Calculated properties

According to GFN1-xTB (tight binding), hexagonal GeSi3 (P-6m2) (+1.5% biaxial strain in the (11-20) plane, other dimensions held) has an E_strained − E_unstrained of 5.777 meV atom⁻¹ and a mean in-plane stress (negative in compression) of 2.612 GPa.